gallium nitride, Ca–B complex (Ca_Ga–B_Ga), charge 0, Cs symmetry, local vibrational mode: the 5th highest of 9, mostly of atoms other than the defect's B, in a phonon gap
functional: r2SCAN
remark: its lab check passed, but had no case like this
harmonic frequency ω: 503 cm^-1

bare Ti(0001) slab, O atom (in OH; bonded to H, and to 3 Ti of the surface) of the adsorbed product of the step H2O → OH* + H* (H2O dissociates at a bond to H), coverage 0.84 per nm²
functional: r²SCAN ΔSCF on r²SCAN+rVV10 geometries
remark: not checked against measurements; the product may have lower forms
O 1s BE shift from O with 2 bonded H neighbors in H2O vapor (WF of the adsorbate-free surface added): -2.51 eV
O 1s binding-energy shift excluding final-state relaxation, with the pre-adsorption surface work function added (reference: O bonded to 2 H in gas-phase H2O): 2.20 eV
final-state (FS) term of the O 1s CLS (ref. O bound to 2 H in H2O gas, adsorbate-free surface WF added): -4.71 eV

amorphous 3:2:1 indium-gallium-zinc oxide, O atom (bonded to 1 In, 2 Ga and 1 Zn; 2.46 Å from the defect) at an O vacancy holding one H (charge -1; as H on metal; the missing O was bonded to 2 In, 1 Ga and 1 Zn; nearest metals Ga at 1.9 Å, Zn at 2.1 Å, In at 2.2 Å, In at 2.4 Å and In at 3.6 Å)
functional: HSE06 on r²SCAN geometries
remark: such values missed their lab check; a learned potential made the glass; it may ionize in a larger cell; metals trap two of the electrons, and in HSE06 such forms are almost never as stable as charge +1
¹⁷O quadrupole coupling constant (C_Q): -2.35 MHz

3C-silicon carbide (space group F-43m, #216), P–B complex (P_Si–B_Si), 3C polytype, charge 0, Cs symmetry, local vibrational mode: the 2nd highest of 4, mostly of atoms other than the defect's P and B, in a phonon gap
functional: HSE06 at r²SCAN's lattice
remark: its lab check passed, but had no case like this
harmonic frequency ω: 723 cm^-1